Computed values

When 2H-MoSe2 (P63/mmc) with Hf on 4.17% of the Mo sites (6.7×10²⁰ cm⁻³) (bulk layered crystal, periodic array of neutral dopants, at the undoped r2SCAN+rVV10 lattice, no spin-orbit coupling) is calculated with LAK on r2SCAN+rVV10 geometries (remark: not checked against measurements; its carriers are neither clearly free nor bound), the shift of the valence band edge on doping (aligned at the host's cores) is 0.116 eV, the spectral weight kept by the valence band edge is 86 %, the share of the valence band edge on Hf is 2.9 %, the shift of the conduction band edge on doping (aligned at the host's cores) is 0.044 eV, the spectral weight kept by the conduction band edge is 95 % and the share of the conduction band edge on Hf is 0.2 %.

We ran TASK on r2SCAN+rVV10 geometries on 2H-MoSe2 (space group P63/mmc) with Os replacing 4.17% of the Mo atoms (6.7×10²⁰ cm⁻³) (bulk layered crystal, periodic neutral dopants, undoped r2SCAN+rVV10 lattice, site symmetry mm2, no SOC) (remark: not checked against measurements; another form is close in energy, and other methods may prefer it) and found that its shift of the valence band edge on doping (aligned at the host's cores) is -0.062 eV, its spectral weight kept by the valence band edge is 91 %, its share of the valence band edge on Os is 4.6 %, its shift of the conduction band edge on doping (aligned at the host's cores) is 0.007 eV, its spectral weight kept by the conduction band edge is 57 % and its share of the conduction band edge on Os is 0.7 %.

When AlAs (F-43m) at a substitutional Mg doping level of 6.8×10²⁰ cm⁻³ (Al-site dopant fraction x = 3.12%) (without spin-orbit coupling, periodic arrangement of neutral dopant atoms, undoped bulk r2SCAN cell dimensions) is calculated with HSE06 on r2SCAN geometries (remark: not checked against measurements), the shift of the valence band edge on doping (aligned at the host's cores) is 0.094 eV, the spectral weight kept by the valence band edge is 94 %, the share of the valence band edge on Mg is 0.8 %, the shift of the conduction band edge on doping (aligned at the host's cores) is 0.048 eV, the spectral weight kept by the conduction band edge is 99 % and the share of the conduction band edge on Mg is 0.5 %.

We ran TASK on r2SCAN geometries on lead-doped Si3Ge (P-4m2) containing 3.8×10²⁰ cm⁻³ of substitutional Pb_Si (1.04% of that sublattice) (chemically ordered alloy, supercell of neutral dopants, mm2 dopant site with 2 Si and 2 Ge nearest neighbors, lattice constants from undoped r2SCAN, SOC not included) (remark: not checked against measurements; another form is close in energy, and other methods may prefer it) and found that its shift of the valence band edge on doping (aligned at the host's cores) is 0.039 eV, its spectral weight kept by the valence band edge is 96 %, its share of the valence band edge on Pb is 2.8 %, its shift of the conduction band edge on doping (aligned at the host's cores) is 0.004 eV, its spectral weight kept by the conduction band edge is 99 % and its share of the conduction band edge on Pb is 0.5 %.